thermal ALD of Ni2Al3 on Al-terminated Ni2Al3(10-11) from Ni(tmeda)Cl2, then Al(C2H5)3, doses: 10 Pa for 2 s then 100 Pa for 10 s, with 5 s purges, tmeda: tetramethylethylenediamine by a mean-field microkinetic model on r2SCAN+rVV10//rev-vdW-DF2 (worse than guessing on published processes) (remark: this model missed its lab check; the precursor already loosens a ligand as it lands; the model has no sink for the precursor's carbon, so any that stays limits growth; the precursor may be bound too weakly, as this method favours another spin; saturation is unsure, as dense layers rebuild the surface; no growth of Ni2Al3, with solid C favoured; that may be false, as this functional puts deposition too far uphill; the co-reactant alone keeps depositing its own metal; a gap in growth may be false, as a full layer can jam in the model) → net Al growth per cycle (300 °C) 0.00 atoms/nm², net Ni growth per cycle (300 °C) 0.00 atoms/nm², net Al growth per cycle (400 °C) 0.013 atoms/nm², net Ni growth per cycle (400 °C) 0.0065 atoms/nm²